Computed values

ωB97X-D3(BJ) gives gaseous AgCl(N2) (name: chloro(dinitrogen)silver) a Ag-Cl distance of 2.268 Å, a Ag-N distance (center to ligand) of 2.146 Å and a Cl-Ag-N angle of 179 degrees.
LDA predicts that tetragonal (P42/nmc) HfO2 with Gd on 12.5% of the cation sites, Si on 6.25% of the cation sites and compensating vacancies on 3.12% of the O sites (stress-free, one quasi-random Hf26Gd4Si2O62 cell) (remark: not checked against measurements; the tetragonal cell is distorted, and is tetragonal only on average) has a mean optical permittivity of 4.94.
r2SCAN gives a Zn atom (bonded to 4 O; 3.57 Å from the defect) at an O vacancy holding one H (charge -1; as H on metal; the missing O was bonded to 1 In, 1 Ga and 1 Zn; nearest metals In at 1.5 Å, Ga at 1.6 Å, Ga at 2.6 Å, Ga at 3.5 Å and Ga at 3.6 Å) in amorphous InGaZnO4 (remark: such values missed their lab check; a learned potential made the glass; the structure isn't a minimum in HSE06; metals trap two of the electrons, and in HSE06 such forms are almost never as stable as charge +1) a quadrupole coupling C_Q of ⁶⁷Zn of 22.1 MHz and a field-gradient asymmetry η of 0.68.
LAK on r2SCAN geometries gives an O atom (bonded to 2 In, 1 Ga and 1 Zn; 3.40 Å from the defect) at interstitial H (charge -1; as a hydroxyl; nearest metals Ga at 2.3 Å, In at 2.5 Å, Ga at 2.6 Å, In at 2.8 Å and Ga at 2.9 Å) in amorphous multicomponent oxide with In, Ga and Zn cations in a mole ratio of 1:2:1 (remark: such values missed their lab check; a learned potential made the glass; it may ionize in a larger cell; metals trap two of the electrons, and in HSE06 such forms are almost never as stable as charge +1; includes a lasting rearrangement of the glass) a quadrupole coupling C_Q of ¹⁷O of 1.64 MHz.